{"formula": "Li2GeVO5", "sg": "P4/nmm", "xc": "r²SCAN+U", "formation energy per atom [eV per atom]": -2.31}
{"formula": "AlSbO4", "sg": "I41md", "xc": "DFT-r2SCAN", "formation energy per atom [eV per atom]": -2.31}